Within vdW-DF3-opt2, ammoniated mercury (Hg(NH2)Cl) (Pmma) is found to have a net moment of 0.00 μB per atom.

RbSCN (Pbcm) was studied in r2SCAN+rVV10, where its net moment equals 0.00 μB per atom.